Calculated properties

1. LiRu2B2 [No. 127]: r2SCAN bulk resistivity at room temperature 37.4 μΩ·cm
2. MoN (molybdenum mononitride) [No. 194], ε_[0001] = -0.75%, uniaxial: PBEsol bulk resistivity at room temperature 14.9 μΩ·cm